Computed values

formula & space group & theory & mean imaginary dielectric constant ε₂ due to interband transitions at wavelengths of 800 to 2500 nm \\
\hline
CuAmSe$_{2}$ & P3m1 & DFT-r2SCAN & 6.1 \\
Nb$_{5}$Ru$_{6}$Sb & Immm & DFT-r2SCAN & 37 \\
Ni$_{6}$Cu$_{5}$Ge & Immm & DFT-r2SCAN & 35 \\
HfRhPdGa & I-4m2 & DFT-r2SCAN & 29 \\
Rh$_{3}$PtSi$_{2}$ & Pmc2$_{1}$ & DFT-r2SCAN & 43 \\
Mn2Pd6B & P4/mmm & DFT-r2SCAN & 34 \\
NbTcP & Pnma & DFT-r2SCAN & 46 \\
BaRu$_{2}$Al$_{9}$ & P6/mmm & DFT-r2SCAN & 21 \\
Ho$_{2}$Ru$_{3}$Ge$_{5}$ & Ibam & DFT-r2SCAN & 25 \\
CaSc$_{3}$Ga$_{4}$ & P4/mmm & DFT-r2SCAN & 23 \\
ZrGa$_{2}$Al$_{3}$ & C2/c & DFT-r2SCAN & 56 \\
Ca$_{2}$YRh$_{4}$Sb$_{3}$ & P-4m2 & DFT-r2SCAN & 28 \\
SrCu$_{2}$Zn$_{4}$ & I4/mmm & DFT-r2SCAN & 44 \\
CoIr & Pmmn & DFT-r2SCAN & 52 \\
Y$_{4}$MgAgZn$_{2}$ & R-3m & DFT-r2SCAN & 24 \\
ZrPt$_{2}$Al$_{4}$ & Pnma & DFT-r2SCAN & 29 \\
PdPtGe$_{4}$ & Pnc2 & DFT-r2SCAN & 32 \\
CaIrGa$_{2}$Al$_{2}$ & Pmma & DFT-r2SCAN & 16 \\
monoclinic BiIrMg$_4$ & C2/c & DFT-r2SCAN & 20 \\
Pd8AgZn2 & C2/m & DFT-r2SCAN & 50 \\
Y$_{8}$As$_{4}$PS$_{3}$ & R-3m & DFT-r2SCAN & 0.77 \\
Pd$_{5}$PtAu$_{6}$ & Immm & DFT-r2SCAN & 28 \\
BaIr2As2 & C2/c & DFT-r2SCAN & 22 \\
Hf$_{2}$IrZn & P2$_{1}$/m & DFT-r2SCAN & 34 \\
HfOsP & P-62m & DFT-r2SCAN & 26 \\
Au$_{5}$Zn & C2/m & DFT-r2SCAN & 21 \\
Pd$_{2}$Pt$_{2}$Cu & Immm & DFT-r2SCAN & 72 \\
Sc3Mo2Si3 & P63/mcm & DFT-r2SCAN & 34 \\
VGaAl & I4/mmm & DFT-r2SCAN & 29 \\
Zr$_{2}$PtSi & Amm2 & DFT-r2SCAN & 32 \\
Sc5SbTe5 & C2/m & r²SCAN+rVV10 & 6.1 \\
GdPtP & P-6m2 & DFT-r2SCAN & 14 \\